Calculated properties

monoclinic ordered W0.5Mo0.5O3 (No. 6) | rev-vdW-DF2 | cell parameter a: 3.842 Å | unit-cell parameter b: 3.740 Å | lattice parameter c: 7.291 Å